First-principles data

ordered MgTe0.25S0.75 (Amm2) | DFT-HSE06 | calculated bandgap 2.97 eV
SrBiBS4 (C2/m), (110) surface, 11.2 Å film | DFT-HSE06 | calculated bandgap 2.86 eV